hcp Ru (11-22)[1-100] symmetrical tilt grain boundary containing Ti, boundary loaded with 1.06 solute atoms per nm² | RPBE (remark: the same calculation in r2SCAN missed its lab check) | most negative segregation energy among the sites, from the most stable site in bulk Ru (negative = attractive) -0.28 eV